crystal & space group & functional & remark & result \\
\hline
hexagonal NaCdP & P6$_3$/mmc & PET-OMAD-S (machine-learned potential) & - & stiffness matrix element C44 15.25 GPa; Poisson's ratio (Hill) 0.258; isotropic aggregate V$_P$ 3.693 km s⁻¹; polycrystalline transverse sound velocity 2.108 km s⁻¹; θ$_D$ from the mean sound velocity 248.6 K \\
zincblende GeC & - & LAK & doubtful: it includes the strain energy of another functional's geometry & mixing enthalpy (reference states: Ge and C, both in space group Fd-3m) 375.7 meV per atom \\
Sb2CrO2Se3 & I4/mmm & HISS & - & magnetic moment per atom 0.34 μ_B/atom \\
monoclinic Ba$_2$LaSbO$_6$ & C2/m & r2SCAN+D3(BJ)-ATM & - & calculated smallest direct gap 4.871 eV \\